At the LDA level, a neutral vacant Br site (2-fold site) in CsLaIn2Br6 [R3] (30-atom cell, from the pure elements) (remark: doubtful: it includes the strain energy of another functional's geometry) shows a defect formation energy of 4.02 eV.
At the rev-vdW-DF2 level, IrBr3 [C2/m] shows a hole effective mass (harmonic mean over directions) of 1.345 m₀.
According to PBEsol, a sheet of PdTaF6 has a workfunction of 6.08 eV.
According to PBEsol, a P atom occupying an As lattice site in HfZrAs2S2 [C2] (1 in 10) has an energy of substitution of -0.26 eV.
According to PBEsol, Ti2VSn [P4/mmm] has an elastic stiffness constant C13 of 100.3 GPa, an elastic stiffness constant C33 of 198.7 GPa, an elastic stiffness constant C44 of 73.89 GPa, a Voigt-Reuss-Hill Poisson ratio ν_VRH of 0.304, an aggregate compressional wave velocity VP of 5.677 km/s and a polycrystalline shear wave velocity of 3.012 km/s.
According to PBEsol, Hf5Te6Se2 [C2/m] has a calculated VBM–CBM gap of 0.00 eV.
According to PBEsol, Cs4Mg2Pb2As3P [Fmm2] has a volume of 33.2 Å³ per atom.
According to r2SCAN, a neutral Mo-on-Te antisite (site 3 of 4) in MoVTe4 [P-3m1] (36-atom cell) (remark: doubtful: the moment doesn't fit the electron count, so bands are partly filled on this k-mesh) has a net spin magnetization integrated over the cell of 4.25 μ_B and a largest single-site spin moment (m_max) of 1.944 μ_B.
At the HSE06 level, a (100) film of Zr2Ge (about 8 Å thick) shows a workfunction of 3.54 eV.
According to rVV10, a neutral vacant Ni site (8-fold site) in VNi2Te3 [P21/m] (24-atom cell, from the pure elements) has a defect formation energy of 0.62 eV.
According to PBEsol, a Se atom occupying a P lattice site (next to 3 Nb and 3 Ti) in TiNb3C2P2 [P3m1] (1 in 8) has an energy of substitution of 0.27 eV.
At the PBEsol level, the YTaN2O(110) surface [Pmc21] (9.0 Å film) shows an ionization energy of 4.61 eV.